| Formula | Symmetry | Case | Theory | Remark | Result |
|---|---|---|---|---|---|
| hexagonal NbSi2 (niobium disilicide) | P6222, #180 | vacancy-mediated Ta diffusion, substitutional on the Nb site, paired with V_Nb | PBEsol on r2SCAN geometries | not checked against measurements; an upper bound; activation energies built on it missed their lab check | migration barrier in all three dimensions 5.01 eV; energy of the highest solute–vacancy exchange transition state above the lowest-energy solute–vacancy pair 4.95 eV |
| an N vacancy near the interface of HfO2 on GaN(0001) | - | 1.5 Å into the GaN from interface 1, the Ga face, (0001), of GaN against HfO2 | hybrid DFT (HSE06) | one site in one model; one charge is only metastable; this method missed its lab check | (-1/-2) charge transition level above the VBM of GaN 3.83 eV; (-1/-3) charge transition level above the VBM of GaN 3.79 eV; (-2/-3) charge transition level above the VBM of GaN 3.75 eV |
| gas-phase dissociative ionization e⁻ + MnCp(CO)(NCMe) → Mn(CO)(NCMe)⁺ (rearranged) + Cp + 2 e⁻ | - | NCMe: acetonitrile | ωB97M-V//ωB97X-D3(BJ) | not checked against measurements; a ground state's spin is unsure | Eth (thermochemical, 0 K) 8.38 eV |
| amorphous In-Zn-O with In:Zn = 1:1 | - | O atom (bonded to 2 In and 2 Zn; 3.18 Å from the defect) at an O vacancy holding one H (charge -1; as H on metal; the missing O was bonded to 1 In and 2 Zn; nearest metals Zn at 1.7 Å, In at 1.9 Å, Zn at 2.0 Å, Zn at 3.1 Å and Zn at 3.4 Å) | HSE06 on r2SCAN geometries | such values missed their lab check; a learned potential made the glass; it may ionize in a larger cell; metals trap two of the electrons, and in HSE06 such forms are almost never as stable as charge +1 | ¹⁷O quadrupole coupling C_Q (eQV_zz/h) 2.78 MHz |